DFT results

compound; case; theory; remark; result
bare Cu(111) slab; S atom (bonded to H and C, and to Cu of the surface) of intact adsorbed BuSH, surface coverage 1.14 nm⁻²; r2SCAN+rVV10; -; "bond length S-H 1.35 Å; bond length S-C 1.84 Å; bond length S-Cu (to the surface) 2.33 Å; height above the adsorbate-free surface's top heavy atom 2.5 Å"
bare α-Al2O3(0001); "S atom (in SH; bonded to H, and to Al of the surface) of reacted H2S (split into SH (on Al) and H (on O)), coverage 0.73 per nm²"; r2SCAN+rVV10; other products may be lower; "bond length S-H 1.34 Å; bond length S-Al (to the surface) 2.21 Å; height above the adsorbate-free surface's top heavy atom 2.8 Å"
amorphous InGaZnO₄ surface with OH at an areal density of 6.9 nm⁻²; "S atom (in SH; bonded to H, and to Zn of the surface; accepting 2 H bonds from O, donating an H bond to O) of reacted H2S (split into SH (on Zn) and H (on O)), surface coverage 0.86 nm⁻²"; r2SCAN+rVV10; "one small patch, and a learned potential made the glass; the surface is metastable, as it has a lower form; other products may be lower"; "bond length S-H 1.35 Å; bond length S-Zn (to the surface) 2.28 Å; shortest hydrogen-bond length from H to its acceptor (accepted from O) 2.19 Å; hydrogen-bond length from H to its acceptor (donated to O) 2.30 Å; height above the adsorbate-free surface's top heavy atom -1.1 Å"
dehydrated a-SiO₂ surface carrying free OH groups (1.4 per nm²) alongside strained, exposed Si atoms; S atom (bonded to H and C, and to Si of the surface) of intact adsorbed EtSH, surface coverage 0.69 nm⁻²; r2SCAN+rVV10; "one small patch, and a learned potential made the glass; the surface is metastable, as it has a lower form; at best metastable, as a reacted form is lower"; "bond length S-H 1.34 Å; bond length S-C 1.82 Å; bond length S-Si (to the surface) 2.35 Å; height above the adsorbate-free surface's top heavy atom 0.7 Å"
bare W(110) slab; S atom (bonded to H and C, and to 2 W of the surface) of intact adsorbed EtSH, surface coverage 0.88 nm⁻²; r2SCAN+rVV10; at best metastable, as a reacted form is lower; "bond length S-H 1.36 Å; bond length S-C 1.84 Å; shortest bond length S-W (to the surface) 2.42 Å; longest bond length S-W (to the surface) 2.43 Å; height above the adsorbate-free surface's top heavy atom 2.0 Å"